Calculated properties

* MgIn₄Bi₂ (No. 65): r2SCAN+rVV10 nearest neighbours (Mg–Bi) 3.09 Å, nearest neighbours (In–In) 3.10 Å
* W₂CoRh₅ (No. 38): DFT (r2SCAN) nearest neighbours (W–Rh) 2.64 Å, nearest neighbours (W–Co) 2.65 Å, nearest neighbours (Rh–Rh) 2.66 Å
* KPbScBr₆ (No. 163): r2SCAN+rVV10 nearest neighbours (Sc–Br) 2.66 Å, nearest neighbours (Pb–Br) 3.01 Å, nearest neighbours (K–Br) 3.22 Å
* Ba₃Pt₇Sn₂ (No. 166): DFT (r2SCAN) nearest neighbours (Pt–Sn) 2.66 Å, nearest neighbours (Pt–Pt) 2.82 Å, nearest neighbours (Ba–Pt) 3.37 Å, nearest neighbours (Ba–Sn) 3.39 Å
* TiMo3Fe8 (P3m1): DFT (r2SCAN) nearest neighbours (Fe–Fe) 2.37 Å, nearest neighbours (Mo–Fe) 2.75 Å, nearest neighbours (Ti–Fe) 2.79 Å
* Heusler ScCu₂Ga (No. 225): DFT (r2SCAN) nearest neighbours (Cu–Ga) 2.66 Å, nearest neighbours (Sc–Cu) 2.66 Å
* Y₃Al₃Cr₂O₁₂ (No. 230): r2SCAN+U nearest neighbours (Al–O) 1.77 Å, nearest neighbours (Cr–O) 2.00 Å, nearest neighbours (Y–O) 2.33 Å
* Ba₃U₂SnS₉ (No. 164): r2SCAN+rVV10 nearest neighbours (U–S) 2.56 Å, nearest neighbours (Sn–S) 2.58 Å, nearest neighbours (Ba–S) 3.59 Å
* Pm₆NiBr₁₀ (No. 2): r2SCAN+rVV10 nearest neighbours (Pm–Ni) 2.69 Å, nearest neighbours (Pm–Br) 2.87 Å
* ScZrPd₄Ga₂ (No. 187): DFT (r2SCAN) nearest neighbours (Pd–Ga) 2.57 Å, nearest neighbours (Zr–Pd) 2.84 Å, nearest neighbours (Sc–Pd) 2.85 Å
* CaIr₂Al₄ (No. 62): DFT (r2SCAN) nearest neighbours (Ir–Al) 2.49 Å, nearest neighbours (Ca–Al) 3.00 Å
* Ni₉AlAs₂ (No. 123): DFT (r2SCAN) nearest neighbours (Ni–As) 2.46 Å, nearest neighbours (Ni–Ni) 2.48 Å, nearest neighbours (Ni–Al) 2.50 Å